{"formula": "orthorhombic Cd2BeO3", "sg": "Cmc21", "xc": "r2SCAN", "energy of the self-trapped hole level above the valence band maximum [eV]": 0.61, "self-trapped hole (STH) binding energy [eV]": 0.081}
{"formula": "orthorhombic Na2HPO3·5H2O", "sg": "Pmn21", "xc": "r²SCAN+rVV10", "energy of the self-trapped hole level above the valence band maximum [eV]": 4.00, "self-trapped hole (STH) binding energy [eV]": 1.354}
{"formula": "zincospiroffite (Zn2Te3O8)", "xc": "r2SCAN", "energy of the self-trapped hole level above the valence band maximum [eV]": 1.82, "self-trapped hole (STH) binding energy [eV]": 0.667}
{"formula": "LiYF4", "sg": "I41/a", "xc": "r2SCAN", "energy of the self-trapped hole level above the valence band maximum [eV]": 5.26, "self-trapped hole (STH) binding energy [eV]": 1.86}
{"formula": "monoclinic potassium trifluoromethoxide (KCOF3)", "sg": "P21/c", "xc": "r²SCAN+rVV10", "energy of the self-trapped hole level above the valence band maximum [eV]": 3.91, "self-trapped hole (STH) binding energy [eV]": 1.89}
{"formula": "K3(SH)S", "sg": "P21/c", "xc": "r²SCAN+rVV10", "energy of the self-trapped hole level above the valence band maximum [eV]": 0.88, "self-trapped hole (STH) binding energy [eV]": 0.387}
{"formula": "behierite (tantalum borate)", "xc": "r2SCAN", "energy of the self-trapped hole level above the valence band maximum [eV]": 1.01, "self-trapped hole (STH) binding energy [eV]": 0.09, "depth of the self-trapped hole level on O [eV]": 1.01}
{"formula": "wolframite-type MgWO4", "sg": "P2/c", "xc": "r2SCAN", "energy of the self-trapped hole level above the valence band maximum [eV]": 1.91, "self-trapped hole (STH) binding energy [eV]": 0.713}